{"formula": "Ra2ZnTeO6", "sg": "Fm-3m", "xc": "r2SCAN shifted to the HSE06 gap", "refractive index at long wavelengths": 2.04, "electronic permittivity": 4.18, "refractive index at 589 nm": 2.12, "onset of direct absorption at 1 per μm [eV]": 2.58, "calculated onset above band gap [eV]": 0.34, "onset of direct absorption at 10 per μm [eV]": 5.06}